DFT results

interstitial C at an asymmetric Σ75 (3 -4 0)/(2 -11 10) GB in fcc Cu, 52.2°, site ranked 64 of 70 by stability with a machine-learned interatomic potential (1 = most stable), 1.04 solute atoms/nm² by PBEsol + Landauer transport (remark: the same calculation in r2SCAN missed its lab check on pure metals' clean boundaries; may depend on the cell's size; may not be converged) → solute-induced increase in specific grain boundary resistance 0.064 fΩ m², specific resistance 0.259 fΩ m², average probability of electron reflection 23.3 %, Landauer–Büttiker conductance per unit area 0.8971 ×10¹⁵ S/m²
O at the asymmetric 52.2° grain boundary (3 -4 0)/(2 -11 10) (Σ75) in bcc Mo, lowest arrangement found, 1.34 solute atoms per nm² by LAK + Landauer transport (remark: the same calculation in r2SCAN missed its lab check on pure metals' clean boundaries) → solute-induced increase in specific grain boundary resistance 0.059 fΩ m², specific resistance 1.06 fΩ m², ⟨R⟩ for electrons impinging from the (3 -4 0) grain 54.9 %, ⟨R⟩ for electrons impinging from the (2 -11 10) grain 54.2 %, Landauer–Büttiker conductance per unit area 0.5160 ×10¹⁵ S/m²
O solute at the (11-23)[1-100] STGB in hcp Ru, interstitial segregant, 3.63 atoms/nm² of boundary by r²SCAN + Landauer transport (remark: this method missed its lab check on pure metals' clean boundaries; may not be converged) → solute-induced increase in specific grain boundary resistance 0.038 fΩ m², specific resistance 0.687 fΩ m², average probability of electron reflection 54.5 %, Landauer–Büttiker conductance per unit area 0.7927 ×10¹⁵ S/m²